## Sr3GeS4 [R3m, no. 160]
r2SCAN+rVV10 results
magnetic moment: 0.0 μB/atom

## YSc3O6 [Ibca, no. 73]
r2SCAN meta-GGA results
magnetic moment: 0.0 μB/atom

## Hg3TeS2 [Imm2, no. 44]
r2SCAN+rVV10 results
magnetic moment: 0.0 μB/atom

## Sr3Rh8B6 [Fmmm]
r2SCAN meta-GGA results
magnetic moment: 0.0 μB/atom

## MnPt2Al4 [R-3m]
r2SCAN meta-GGA results
magnetic moment: 0.0 μB/atom

## La3Pd20Si6 [Fm-3m]
r2SCAN meta-GGA results
magnetic moment: 0.0 μB/atom

## RbNdS2 [R-3m, no. 166]
r2SCANh results
remark: 4f moments left out
magnetic moment: 0.0 μB/atom

## TlSn2Br5 [I4/mcm, no. 140]
r2SCAN+rVV10 results
magnetic moment: 0.0 μB/atom